Simulation summary

orthorhombic Cs2NiSb2 (#63) by r²SCAN → bulk modulus K 16 GPa
tetragonal Mn5B2As (#140) by r²SCAN → bulk modulus K 124 GPa
Pd2GaSn3 (R-3m) by r²SCAN → bulk modulus K 92 GPa
rhombohedral GaGeTe (#166) by r2SCAN+D4 → bulk modulus K 31 GPa
BaTi6O12 (R-3) by r²SCAN → bulk modulus K 148 GPa
trigonal SrMg2As2 (#164) by r²SCAN → bulk modulus K 52 GPa
rhombohedral Bi7Se11 (#166) by r2SCAN+rVV10 → bulk modulus K 32 GPa
Pb3Ru3O10 (P23) by r²SCAN → bulk modulus K 108 GPa
rhombohedral NaSc7Zr2N10 (#160) by DFT-LDA → bulk modulus K 194 GPa
tetragonal MnCoNiGa (#119) by r²SCAN → bulk modulus K 156 GPa
Co3Ir (P63/mmc) by r²SCAN → bulk modulus K 246 GPa
monoclinic Y2MoO6 (#15) by r²SCAN → bulk modulus K 126 GPa
tetragonal VS2 (#119) by r²SCAN → bulk modulus K 49 GPa
tetragonal V3WRe5Al (#139) by DFT-LDA → bulk modulus K 317 GPa
BiIrSe (Pbca) by r2SCAN+rVV10 → bulk modulus K 132 GPa
cubic Mn4Pt12B (#229) by r²SCAN → bulk modulus K 221 GPa